First-principles data

## cubic diamond (C), Mg–S defect pair (Mg_C–S_C), charge +1, spin 1/2, about C3v symmetry, nucleus: C with 4 C at 1.54 to 1.57 Å, 2.55 Å from the atom with the most spin, mean of 3 alike
PBEsol on HSE06 geometries results
¹³C Fermi contact term a: 10.1 MHz
axial component b of the carbon-13 hyperfine tensor (A∥ = a + 2b): 0.60 MHz
local spin population from Voronoi analysis: 0.006 electrons

## the reaction TiI4* → TiI3* + I* on Si-terminated C54-TiSi2(111) precovered with 3.7 N(CH3)2 per nm², 1.36 nm² cell
r2SCAN+rVV10//rev-vdW-DF2 results
remark: the same calculation in rev-vdW-DF2 missed its lab check on clean surfaces' barriers; the surface itself rearranges; the layer rearranges into a higher form than its reference, and a lower one may exist; it binds differently on the clean surface; the clean surface's value is doubtful
ΔEa,app (covered − clean), with gas-phase reference states: 1.96 eV

## α-cristobalite SiO₂ (101) with silanol number αOH = 4.9 nm⁻² (single silanols), C atom (in C8H17FeN2; bonded to H, N and 2 C; one of 2 alike) of the adsorbed product of the step O-H* + Fe(iPr-amd)2 → O-Fe(iPr-amd)* + HiPr-amd (iPr-amd = N,N'-diisopropylacetamidinato), adsorbate coverage of 0.61 per nm²
PBEsol ΔSCF on r2SCAN+rVV10 geometries results
remark: its lab check passed, but had no case like this; the product may have lower forms; less sure, as electrons probably drifted into a level that the hole pulls down
C 1s core ionization energy (relative to the vacuum level of the surface with no adsorbate, calibrated using one experimental peak): 290.98 eV

## adsorbed zinc cluster of 5 atoms on clean GaN(101̄0), before reaction with the surface
rev-vdW-DF2 results
remark: the same calculation in r2SCAN+rVV10 missed its lab check
heaped or upright form energy, taken relative to the flat-lying form: 0.63 eV

## (2×2)-O_hcp/Ru(0001) at θ_O = 0.25, surface Ru atom (bonded to 9 Ru, and to O of the adsorbate; 1.2 Å below the adsorbate-free surface's top heavy atom) beside the adsorbed product of the step MeOH → OMe* + H* (MeOH dissociates at a bond to H), adsorbate coverage of 0.99 per nm²
r2SCAN+rVV10 results
remark: the product may have lower forms
shortest Ru-Ru bond distance: 2.56 Å
longest Ru–Ru bond: 2.73 Å
bond length between surface Ru and adsorbate O: 2.12 Å

## α-phase Ga₂O₃ (space group R-3c) with 4.17% of the O atoms replaced by F (2.6×10²¹ cm⁻³), neutral dopants in a periodic supercell, undoped r2SCAN lattice parameters, without SOC
LAK on r2SCAN geometries results
remark: not checked against measurements
ratio of doped to pristine band group velocity at the Fermi level, with supercell folding corrected for: 1
fraction of spectral weight remaining in the unfolded band at the Fermi surface (FS): 97 %
proportion of the band's wavefunction weight on F sites at E = EF: 1.5 %
band weight on replaced host atom (undoped, at FS): 2.0 %

## reaction MoH2(EtCp)2* + H* → MoH2(EtCp)* + EtCpH* on Mo(110) precovered with 9.1 H per nm², 1.75 nm² cell, EtCpH: 1-ethylcyclopentadiene
r2SCAN+rVV10//rev-vdW-DF2 results
remark: the same calculation in rev-vdW-DF2 missed its lab check on clean surfaces' barriers; an adsorbate's ring lies on the surface, and has nearly left its metal; the barrier may be too low, as DFT didn't follow the whole path; DFT didn't follow the whole path
Ea relative to separately adsorbed reactants: 3.16 eV

## clean (1̄11)-oriented monoclinic HfO₂ surface, surface Hf atom (bonded to 6 O, and to N of the adsorbate; 0.9 Å below the adsorbate-free surface's top heavy atom; one of 2 alike) beside the adsorbed product of the step SiH(NMe2)3 → SiH(NMe2)2* + NMe2*, adsorbate coverage of 0.76 per nm²
r2SCAN ΔSCF on r2SCAN+rVV10 geometries results
remark: its lab check passed, but had no case like this; the product may have lower forms; less sure for a transition metal in a compound
EB(Hf 4f7/2) − EB(substrate Hf 4f7/2): 0.22 eV
Hf 4f7/2 CLS in the initial-state approximation, relative to the substrate peak: 0.21 eV
final-state contribution to the Hf 4f7/2 core-level shift relative to the substrate peak: 0.01 eV

## SiH₃CH₃* dissociation into SiH₂CH₃* and H* on Si-terminated Mo₃Si(110) with 17.7 preadsorbed Mo atoms per nm², supercell area of 1.35 nm²
optB88-vdW//rev-vdW-DF2 results
remark: the same calculation in rev-vdW-DF2 missed its lab check on clean surfaces' barriers; an adsorbed state may be short-lived; no saddle, as the path falls straight to the products; a reactant or product has no intact minimum; further bonds break past the saddle
height of the proposed path's energy maximum above the individually adsorbed products: 1.72 eV

## anatase TiO₂, Al–Y defect pair (Al_Ti–Y_Ti), charge 0, atom: Y with 6 O at 2.11 to 2.28 Å, part of the defect
PBEsol ΔSCF on r2SCAN geometries results
remark: such values missed their lab check, which had only other elements
Y 3d core-level binding energy shift relative to substitutional Y on the Ti site in charge state -1: 0.72 eV

## amorphous Zr2Al2O7, reaction Al-O + H2 → Al-H + H-O of one molecule with one Al-O bond, at one 1.86 Å bond picked for a low transition state, with the attacked Al bonded to 5 O, and the leaving O to 2 Al and 2 Zr at angles of 90°, 132° and 140° to the bond, before the molecule comes
r2SCAN+rVV10 results
remark: a learned potential made the glass
q_Bader(attacked Al): 2.50 e
AIM charge on the departing oxygen atom: -1.53 e

## a-In-Zn-O (In:Zn = 5:1) containing an F_i defect, mean value over the sites
HSE06 + transition-state theory with r2SCAN prefactors results
remark: a learned potential made the glass; not checked against measurements; a lower hop is often missed; one hop doesn't show how mobile it is
lg of the lowest-barrier F migration-hop rate in s⁻¹, charge -1, at 100 °C: -0.5
lg of the lowest-barrier F migration-hop rate in s⁻¹, charge -1, at 250 °C: 3.3
lg of the lowest-barrier F migration-hop rate in s⁻¹, charge -1, at 400 °C: 5.5

## elementary step SiH₄* → SiH₃* + H* on the Cl-precovered (8.9 per nm²) Si-terminated IrSi(011) surface, axes b < a < c, supercell area of 1.57 nm²
harmonic transition-state theory on r2SCAN+rVV10//rev-vdW-DF2 results
remark: the same calculation in rev-vdW-DF2 missed its lab check on clean surfaces' barriers
log10 of the forward rate constant in s⁻¹ at 200 °C: 7.5
log10 of the forward rate constant in s⁻¹ at 300 °C: 7.9
log10 of the forward rate constant in s⁻¹ at 400 °C: 8.2
common logarithm of the rate constant of the back reaction in s⁻¹ per site, at 300 °C and unit coverages: -7.2

## a shorted capacitor of polar (Pca21) ZrO2 (001) between Pt(110) electrodes, 8 cation planes thick, fcc Pt strained to fit the film, abrupt single-domain model, polarization counted from cubic fluorite, polarized from bottom to top, with one O moved from the film's outermost layer into the electrode at the bottom interface, one per 80 Å², neutral cell, planes counted from the interface that the polarization points away from
r2SCAN+rVV10 results
remark: not checked against measurements; the electrode is strained by up to 5.3%; an electrode reconstructed; the defect may be spread over several sites
LDOS at EF (cation plane 1): 0.032 per eV per cation
LDOS at EF (cation plane 2): 0.0022 per eV per cation
LDOS at EF (cation plane 3): 0.00015 per eV per cation
LDOS at EF (cation plane 4): 1.2e-05 per eV per cation
LDOS at EF (cation plane 5): 1.7e-05 per eV per cation
LDOS at EF (cation plane 6): 0.00024 per eV per cation

## non-crystalline In-Ga oxide of metal composition In:Ga = 2:1, O atom (bonded to 3 In and 1 Ga; 3.12 Å from the defect) at interstitial H (charge +1; as a hydroxyl; nearest metals In at 2.3 Å, Ga at 2.4 Å, Ga at 2.7 Å, In at 3.0 Å and In at 3.2 Å)
LAK on r2SCAN geometries results
remark: such values missed their lab check; a learned potential made the glass; the sign means little, as η is near 1
¹⁷O C_Q: -2.26 MHz

## aqueous conversion of [Ge(C4H4O5)(OH)3]⁻ (trigonal bipyramidal, singlet, ligand bound by 1 alcohol O and 1 carboxyl O, protonated at carboxyl O) to [Ge(C4H3O5)(OH)2]⁻ (square pyramidal, singlet, ligand bound by 1 alcohol O and 2 carboxyl O), balanced by liquid water; ligand, in any protonation state: L-malate
PBE0-D3(BJ)/SMD//B3LYP-D4 with no outer waters results
remark: not checked against measurements
standard Gibbs energy change (ΔG°, 25 °C): 17.8 kJ mol⁻¹

## Ta₂C in P3̄m1, #164, diffusion of interstitial F, direction of maximum diffusivity, which lies in the (001) plane
PBEsol + harmonic transition-state theory on rescaled r2SCAN geometries and vibrations results
remark: not checked against measurements; one saddle of the network is mostly a move of host atoms, with an assumed prefactor
log10 diffusivity (m²/s, T = 100 °C): -28.9
log10 diffusivity (m²/s, T = 400 °C): -18.7
log10 diffusivity (m²/s, T = 800 °C): -14.1
diffusion activation energy Q (from the slope of the Arrhenius plot at 400 °C): 1.68 eV
log10 of the diffusion pre-exponential factor D0 (m²/s) at 400 °C: -6.2

## amorphous In-Ga-Zn oxide (In:Ga:Zn = 2:1:3), O atom (neighbours Zn at 1.93 Å (which has 4 O), Zn at 1.95 Å (5 O), In at 2.05 Å (5 O)), defect-free, quenched sample 4, 1 eV broadening, energy scale calibrated to ZnO's measured peak
r2SCAN with a full core hole results
remark: not checked against measurements; a learned potential made the glass
O K-edge σ_abs at peak 1 of 3: 1.02 Mb
absolute height of the 2nd of 3 peaks in the oxygen K-edge absorption spectrum: 0.94 Mb
absolute height of the 3rd of 3 oxygen K-edge absorption peaks: 0.50 Mb

## Al₂SbAs in P4̄m2, #115, Ti interstitial (Tiᵢ), ordered phase of the alloy
r2SCAN+rVV10 results
Bader charge of the Ti atom in charge state +2: 1.16 e
Bader charge of the Ti atom in charge state +1: 0.96 e

## amorphous In-Ga oxide (In:Ga = 1:5), O atom (bonded to 3 Ga; 3.00 Å from the defect) at an O vacancy holding two H (charge +2; as one H on metal and a hydroxyl; the missing O was bonded to 3 Ga; nearest metals Ga at 1.9 Å, Ga at 2.2 Å, Ga at 2.3 Å, In at 3.5 Å and Ga at 3.7 Å)
DFT-r2SCAN results
remark: such values missed their lab check; a learned potential made the glass
¹⁷O C_Q: 6.33 MHz
EFG asymmetry parameter η: 0.57

## a shorted capacitor of tetragonal (P4mm) BaTiO3 (001) on SrO-ended SrRuO3(001) and under Pt(001), 17 cation planes thick, ending in TiO2, cubic perovskite SrRuO3 and fcc Pt strained to fit the film, abrupt single-domain model, polarized away from the top interface
r2SCAN+rVV10 results
remark: not checked against measurements; a band edge is near the Fermi level in r2SCAN+rVV10, so carriers may spill into the film
polarization perpendicular to the film for the geometry of its central layers, taken at zero electric field: 32.6 μC/cm²

## N in place of one Si atom 4.4 Å below the Si-terminated tetragonal WSi2(112) surface, N relaxes off the site
rev-vdW-DF2 results
distance between N and the closest W atom: 2.29 Å

## O-substituted SiGe (F-43m, 3.12% O occupancy on the Ge site, 7.3×10²⁰ cm⁻³), ordered alloy, periodic array of neutral dopants, at the undoped r2SCAN lattice, site symmetry mm2, no spin-orbit coupling
LAK on r2SCAN geometries results
remark: not checked against measurements
conduction valley offset ΔEL from the band edge (undoped host): 0.451 eV
doping-induced change in the conduction valley offset EL − Ec: 0.101 eV

## InGaZnO₄ in P2/m, #10, Sn–Zn defect pair (Sn_Ga–Zn_Ga), Ga and Zn ordered in rows, charge +1, spin 1/2, about C1 symmetry, nucleus: Zn with 4 O at 1.95 to 2.11 Å, part of the defect, 2.11 Å from the atom with the most spin
r2SCAN on HSE06 geometries results
remark: the isotropic part lacks core polarization
isotropic hyperfine coupling constant of ⁶⁷Zn: -10.6 MHz
axial component (A∥ − A_iso)/2 of the ⁶⁷Zn hyperfine tensor: -0.70 MHz

## non-crystalline In-Zn oxide of metal composition In:Zn = 2:1, In atom (bonded to 5 O at 2.06 to 2.38 Å), quenched, defect-free, sample ID 4
r2SCAN with semicore states results
remark: such values missed their lab check, which had only other elements; a learned potential made the glass
¹¹⁵In quadrupole coupling C_Q (eQV_zz/h): -350 MHz

## transition state of the gas-phase protolysis Rh(EtCp)(chd) + CH3OH → Rh(CH3O)(chd) + EtCpH, singlet path; EtCpH: 1-ethylcyclopentadiene, chd: 1,3-cyclohexadiene
ωB97X-D3(BJ) results
length of the Rh-C bond being cleaved: 2.31 Å
MBO of the breaking Rh–C bond: 0.76
length of the H-O bond being cleaved: 1.42 Å
MBO of the breaking H–O bond: 0.24
bond-forming Rh···O distance: 2.06 Å
BO_Mayer(Rh–O) of the forming bond: 0.45

## MgZnO₂ (Pmc2₁) with Ge replacing 3.12% of the Mg atoms, a dopant density of 6.6×10²⁰ cm⁻³, atomically ordered alloy, neutral dopants on a regular lattice, r2SCAN cell of the dopant-free crystal, SOC off
TASK on r2SCAN geometries results
remark: not checked against measurements
doping-induced shift of the lowest VBM-derived level: -0.190 eV
spectral weight in the lowest-energy level arising from valence band edge splitting: 14 %
change in energy with doping of the next-to-lowest level arising from valence band edge splitting: 0.008 eV
spectral weight in the next-to-lowest level arising from valence band edge splitting: 69 %
doping-induced shift of the third-lowest split valence band edge level: 0.345 eV
spectral weight of the third-lowest level into which the valence band edge splits: 8 %

## amorphous In-Ga-Zn oxide (In:Ga:Zn = 3:2:1), O atom (bonded to 2 In, 1 Ga and 1 Zn; 3.63 Å from the defect) at an O vacancy (charge 0; the missing O was bonded to 1 In, 2 Ga and 1 Zn; nearest metals Ga at 1.8 Å, In at 1.8 Å, Zn at 2.5 Å, Ga at 2.5 Å and Ga at 3.5 Å)
LAK on r2SCAN geometries results
remark: such values missed their lab check; a learned potential made the glass; the sign means little, as η is near 1
¹⁷O C_Q: -2.27 MHz

## In-doped wurtzite GaN with In on 16.7% of cation sites, (0001) film, -3% biaxial strain, one Ga₄₀In₈N₄₈ SQS, lowest-barrier unconstrained switching path found, 48 f.u.
HSE06 on r2SCAN+rVV10 geometries results
calculated energy band gap (at the transition state): 2.68 eV

## Al2Ti in Cmmm, antisite disorder, long-range order parameter 0.74, where 1 is ordered and 0 random, begun with parallel moments
r2SCAN on PBEsol geometries results
remark: this functional tends to overestimate metals' moments; relaxed without spin
average local moment magnitude: 0.02 Bohr magnetons
max. abs. site magnetic moment: 0.83 Bohr magnetons

## reaction of SiH₂Cl₂ with H₂ to form SiH₃Cl and HCl in the gas phase
CCSD(T)//ωB97X-D3(BJ) results
remark: the same calculation in ωB97M-V missed its lab check on activation energies
ΔH‡ (298 K, singlet path, vs. separated reactants): 226.1 kJ mol⁻¹

## one scandium atom on an unsupported GaSe monolayer with one selenium vacancy on the upper side
RPBE on r2SCAN+rVV10 geometries results
remark: not checked against measurements; may not be converged; a trap on the path costs more to leave; from below, a trap on the path costs more to leave; leaving the opening costs more
ΔE‡ for downward passage through the sheet, relative to the landing site on the upper face: 1.16 eV
crossing barrier from the lower face to the upper face, with the landed adatom as initial state: 0.69 eV